First-principles data

According to r2SCAN with spin-orbit coupling, In2C4As2N2H16Se7 (No. 15) has a Rashba character of the spin texture around the conduction band minimum in r²SCAN of 0.00 % and a valence-band-edge valley splitting calculated with r²SCAN of 0.000 meV.
At the r2SCAN with spin-orbit coupling level, Rb4NaTa5O15 (No. 6) shows a Rashba character of the spin texture around the conduction band minimum in r²SCAN of 63 %, a proportion of conduction band edge spin polarization along one axis, r2SCAN meta-GGA of 81 %, an overall uniaxial spin fraction at the conduction band minimum in r²SCAN of 81 % and a valence-band-edge valley splitting calculated with r²SCAN of 0.000 meV.